Computed values

[transition-state theory on optB88-vdW//r2SCAN+rVV10] fluorine-functionalized amorphous SiO2 at a coverage of 4.1 F/nm², aniline adsorbed, simulation cell cross-section 1.45 nm² (remark: not checked against measurements; one patch of a glass that a learned potential made; the slab has a lower form): Arrhenius parameter E_a of molecular desorption at 250 °C = 0.77 eV, base-10 logarithm of the rate constant for desorption of the intact molecule in s⁻¹ at 150 °C = 7.8, base-10 logarithm of the rate constant for desorption of the intact molecule in s⁻¹ at 250 °C = 9.6, base-10 logarithm of the rate constant for desorption of the intact molecule in s⁻¹ at 350 °C = 10.8, base-10 logarithm of the rate constant for desorption of the intact molecule in s⁻¹ at 450 °C = 11.6
[PBEsol ΔSCF on r2SCAN+rVV10 geometries] bare β-Si3N4(0001), F atom (in F4W; bonded to W, and to Si of the surface) of reacted WF6 (split into F4W (on N and Si) and 2 × F (on Si)), coverage 0.67 per nm² (remark: its lab check passed, but had no case like this; the surface is metastable, as it has a lower form; other products may be lower): F 1s core-level binding energy (CLBE, from the surface's pre-adsorption vacuum level, aligned to one measured peak) = 693.29 eV